DFT results

- monoclinic Sc3Fe2Si4 (space group C2/m, monoclinic): DFT (r2SCAN) energy of formation -0.65 eV per atom
- monoclinic BaIn2As2 (space group P21/m, monoclinic): DFT (r2SCAN) r2SCAN gap without the coupling 0.42 eV